At the HSE06 level, defect complex of C_O and H near the interface of amorphous SiO2 on amorphous InGaZnO4 (4.0 Å into the a-InGaZnO4 from interface 1) (remark: one site in one model; includes a wider rearrangement of the stack; an unsure charge correction; its depth differs with its charge; not checked against measurements) shows an E_bind of H (isolated-atom reference, positive = stable against loss of the atom), same charge +4 with and without the atom of 0.53 eV.